DFT results

Within DFT-r2SCAN, tetragonal HfAu₂(0 0 1) surface [I4/mmm] (outermost layer Au, subsurface Hf) is found to have an E_vac − E_F of 5.28 eV. Within DFT-r2SCAN, tetragonal SrFe₂P₂(1 0 1) surface [I4/mmm] (outermost layer P, subsurface Fe) is found to have an E_vac − E_F of 4.59 eV. Within DFT-r2SCAN, orthorhombic Pu₃Co(0 2 1) surface [Cmcm] (outermost layer Pu, subsurface PuCo) is found to have an E_vac − E_F of 2.62 eV. monoclinic Sc₃Se₄(2 0 1) surface [C2/m] (outermost layer Se, subsurface Sc) was studied in DFT-r2SCAN, where its E_vac − E_F equals 4.06 eV.